Within PBEsol against the same mixture relaxed again, Ir₁₀Au₂₂Be₁₅ (space group P2/m) (compare: mixture) is found to have a PBEsol decomposition energy ΔE_decomp (compound minus competing-phase mixture) of 12 meV per atom.